DFT results

Crystal & Space group & System & Method & Remark & Result \\
\hline
tetragonal V$_3$Al & P4/mmm & (110) surface plane, thickness t = 6.5 Å & DFT (LDA) & doubtful: it includes the strain energy of another functional's geometry & surface energy 2.7 J/m2 \\
monoclinic Sn$_2$TiPtS$_4$Te$_4$ & Cm & - & DFT-PBEsol & - & density of states within about 0.4 eV of the Fermi level 0.329 states/eV per atom; energy of mixing from SnPtS2Te2 and SnTiS2Te2 in the Imm2 structure -6.186 meV/atom \\
MgYNi2Ga2 & P-3m1 & - & SevenNet-l3i5 (machine-learned potential) & without LO-TO splitting & highest zone-center phonon frequency 285 cm-1 \\
monoclinic Fe$_2$RuNi$_2$Cu & C2 & - & DFT-HSE06 & - & net magnetic moment 1.2 μB/atom \\
trigonal InGeO$_3$ & P$\bar{3}$1m & (10$\bar{1}$0) surface plane, thickness t = 9.2 Å & DFT-HSE06 & - & mean distance to the nearest neighbour 1.845 Å; distance between the film's outermost nuclei 7.592 Å; shortest distance between two atoms 1.774 Å \\
orthorhombic Cd$_6$S$_5$Se & C222 & - & HISS & - & mean electron effective mass 0.18 m_e \\
rhombohedral LuLaO$_2$ & R$\bar{3}$m & (11$\bar{2}$0) surface plane, thickness t = 5.1 Å & DFT-HSE06 & - & calculated band gap 0.0 eV \\
6R-CaSi2 & R-3m & Sr substituting for Ca, 1 in 8 & LAK & doubtful: it includes the strain energy of another functional's geometry & substitution energy 0.1 eV \\